Computed values

wolframite-type MnMoO₄, (001) facet, 5.0 Å thick film
functional: PBE
remark: not the ground state
specific surface energy: 0.39 J m-2

ferroelectric LiTaO3 [R3c], (11-20) surface, 7.8 Å film
functional: MACE-MPA-0 (machine-learned potential)
specific surface energy: 1.22 J m-2

AlTaO4 [C2/m], (100) surface, 5.8 Å film
functional: PBEsol
specific surface energy: 0.74 J m-2

rhombohedral GeSb₂Te₄ [R3̄m], (101̄1) facet, 7.3 Å thick film
functional: PBEsol
specific surface energy: 0.35 J m-2